Simulation summary

GeTe4Zn2 (I-4, no. 82) by HSE06 hybrid DFT -> calculated band gap Eg 0.96 eV
CdP2Sn chalcopyrite by r²SCAN+rVV10 -> ΔEf -0.16 eV atom⁻¹; vs lab value: formation enthalpy = -89.8 kJ/mol
Ta2VRe2 (P4/mmm) by r2SCAN meta-GGA -> magnetic moment per atom 0.00 μB per atom
chalcopyrite As2MgSi, (116) slab by r2SCAN meta-GGA -> surface energy 0.86 J/m²
NSb (Pnma, no. 62) by r²SCAN+D4 -> ΔEf 0.32 eV atom⁻¹
intermetallic DyPtIn (P-62m, no. 189) by r2SCAN meta-GGA -> G 36 GPa, Young modulus 97 GPa
barium titanium ruthenium oxide (Ba3TiRuO6) (R-3c, no. 167) by DFT (PBEsol) -> density 6.86 g/cm^3, energy relative to competing phases 107 meV per atom
B4SZr3 (R-3m, no. 166) by r2SCAN meta-GGA -> K0 205 GPa
rock-salt NY (Fm-3m, no. 225), temperature: 300 by HSE06 hybrid DFT -> phonon thermal conductivity along c at 300 K from Boltzmann transport calculations with the HSE06 hybrid functional 21.35 W/mK
half-Heusler BiCoZr by AMSET without the carriers' screening of phonons (r²SCAN's bands fitted to HSE06's, with spin-orbit coupling) -> hole mobility at 900 K (AMSET) 16 cm² V⁻¹ s⁻¹, (S²σ)_max for hole doping (AMSET, T = 900 K) 58.4 μW/(cm K²), AMSET-predicted Seebeck coefficient α at nh = 10¹⁹ cm⁻³ and T = 900 K 535 uV/K, peak p-type ZT at 900 K with an assumed lattice thermal conductivity 1.76, second-best-axis μp at 900 K computed with AMSET 16 cm² V⁻¹ s⁻¹, Fröhlich scattering rate for holes in the pristine material at 900 K 96.9 per ps
CsDyS4Si (P212121, no. 19), temperature: 300 by r²SCAN+rVV10 -> κL along c at 300 K (r2SCAN-BTE) 0.99 W/mK
beta-B2BaO4 by HSE06 hybrid DFT (remark: without LO-TO splitting) -> highest phonon wavenumber at q = 0 (without LO–TO splitting) 1565 cm^-1